Simulation summary

At the scalar-relativistic r²SCAN level, an isolated Cu⁰–As⁰ atom pair (lowest-energy spin-unrestricted solution found) shows a twice the total spin projection (2S_z) at 0.6 Å of 0.00, a twice the total spin projection (2S_z) at 0.7 Å of 0.00, a twice the total spin projection (2S_z) at 0.8 Å of 0.00, a twice the total spin projection (2S_z) at 0.9 Å of 0.00, a twice the total spin projection (2S_z) at 1 Å of 2 and a twice the total spin projection (2S_z) at 1.1 Å of 2.
According to scalar-relativistic r²SCAN, an isolated Ag⁰–Os⁰ atom pair (lowest-energy spin-unrestricted solution found) has a twice the total spin projection (2S_z) at 0.4 Å of 5, a twice the total spin projection (2S_z) at 0.45 Å of 3, a twice the total spin projection (2S_z) at 0.5 Å of 1, a twice the total spin projection (2S_z) at 0.7 Å of 3, a twice the total spin projection (2S_z) at 0.8 Å of 3 and a twice the total spin projection (2S_z) at 0.9 Å of 3.
At the scalar-relativistic ωB97M-V level, an isolated As⁰–Sn⁰ atom pair (lowest-energy spin-unrestricted solution found) (remark: unlike r2SCAN's) shows a twice the total spin projection (2S_z) at 0.4 Å of 3, a twice the total spin projection (2S_z) at 0.5 Å of 1 and a twice the total spin projection (2S_z) at 0.6 Å of 1.
At the scalar-relativistic r²SCAN level, an isolated pair of neutral Mn and Ag atoms (lowest electronic state found, spin-unrestricted) shows a twice the total spin projection (2S_z) at 1.2 Å of 2, a twice the total spin projection (2S_z) at 1.3 Å of 4, a twice the total spin projection (2S_z) at 1.4 Å of 4, a twice the total spin projection (2S_z) at 1.5 Å of 6, a twice the total spin projection (2S_z) at 1.6 Å of 6 and a twice the total spin projection (2S_z) at 1.8 Å of 6.